At the r²SCAN level, Ni3Sc in Pm-3m shows a root mean square Fermi velocity of 3.23 10⁵ m/s, a ħω_p,a of 4.06 eV, a plasma frequency ω_p along b of 4.06 eV and a c-axis plasma frequency of 4.06 eV.
At the r²SCAN level, beta1-ZnNi shows a root mean square Fermi velocity of 8.27 10⁵ m/s, a ħω_p,a of 5.52 eV, a plasma frequency ω_p along b of 5.52 eV and a c-axis plasma frequency of 8.07 eV.
According to r²SCAN, Al5Co in I4/mcm has a root mean square Fermi velocity of 4.10 10⁵ m/s, a ħω_p,a of 2.86 eV, a plasma frequency ω_p along b of 2.86 eV and a c-axis plasma frequency of 2.14 eV.
At the r²SCAN level, SnCuLa in P63/mmc shows a root mean square Fermi velocity of 4.88 10⁵ m/s, a ħω_p,a of 2.30 eV, a plasma frequency ω_p along b of 2.30 eV and a c-axis plasma frequency of 1.29 eV.
At the r²SCAN level, W3Nb2Ta4 in I4/mmm shows a root mean square Fermi velocity of 5.84 10⁵ m/s, a ħω_p,a of 7.72 eV, a plasma frequency ω_p along b of 7.72 eV and a c-axis plasma frequency of 5.83 eV.
At the r²SCAN level, Rh2Ca2Sb in C2/c shows a root mean square Fermi velocity of 4.67 10⁵ m/s, a ħω_p,a of 2.46 eV, a plasma frequency ω_p along b of 1.68 eV and a c-axis plasma frequency of 3.34 eV.
According to r²SCAN, Co4Mn3Ge in R-3m has a root mean square Fermi velocity of 2.39 10⁵ m/s, a ħω_p,a of 2.90 eV, a plasma frequency ω_p along b of 2.90 eV and a c-axis plasma frequency of 2.37 eV.
According to r²SCAN, UCoAl4 in P-62m has a root mean square Fermi velocity of 1.67 10⁵ m/s, a ħω_p,a of 1.41 eV, a plasma frequency ω_p along b of 1.41 eV and a c-axis plasma frequency of 1.82 eV.
According to r²SCAN, Al6CrHf in P4/mmm has a root mean square Fermi velocity of 4.97 10⁵ m/s, a ħω_p,a of 4.19 eV, a plasma frequency ω_p along b of 4.19 eV and a c-axis plasma frequency of 2.24 eV.
At the r²SCAN level, CuHfGe in Pnma shows a root mean square Fermi velocity of 4.05 10⁵ m/s, a ħω_p,a of 3.87 eV, a plasma frequency ω_p along b of 2.99 eV and a c-axis plasma frequency of 2.91 eV.
At the r²SCAN level, AlGaMn in P4/nmm shows a root mean square Fermi velocity of 6.57 10⁵ m/s, a ħω_p,a of 5.87 eV, a plasma frequency ω_p along b of 5.87 eV and a c-axis plasma frequency of 2.32 eV.
At the r²SCAN level, Ni4GeSi3 in P21/m shows a root mean square Fermi velocity of 7.06 10⁵ m/s, a ħω_p,a of 5.59 eV, a plasma frequency ω_p along b of 5.38 eV and a c-axis plasma frequency of 4.65 eV.
At the r²SCAN level, Al4Ir3 in R-3m shows a root mean square Fermi velocity of 5.83 10⁵ m/s, a ħω_p,a of 5.87 eV, a plasma frequency ω_p along b of 5.87 eV and a c-axis plasma frequency of 3.51 eV.
At the r²SCAN level, Ni4LiGe2 in P42/mnm shows a root mean square Fermi velocity of 4.32 10⁵ m/s, a ħω_p,a of 3.37 eV, a plasma frequency ω_p along b of 3.37 eV and a c-axis plasma frequency of 5.50 eV.
At the r²SCAN level, LaAl3Ge3 in P63/mmc shows a root mean square Fermi velocity of 3.93 10⁵ m/s, a ħω_p,a of 1.25 eV, a plasma frequency ω_p along b of 1.25 eV and a c-axis plasma frequency of 1.44 eV.
According to r²SCAN, CsCl-type GaIr has a root mean square Fermi velocity of 7.21 10⁵ m/s, a ħω_p,a of 4.84 eV, a plasma frequency ω_p along b of 4.84 eV and a c-axis plasma frequency of 4.84 eV.